Simulation summary

Within DFT (r2SCAN), Cu-site Co (Co_{Cu}) (site 1 of 2) in tetragonal AsCu3S4 (1 of 15 replaced) is found to have an electronic density of states near the Fermi level (within about 0.4 eV) of 0.316 states/eV per atom.